First-principles data

[OFR2] Ru3Co2Al5 (R-3m), at 12 GPa: DOS within ~0.2 eV of EF = 0.587 states/eV per atom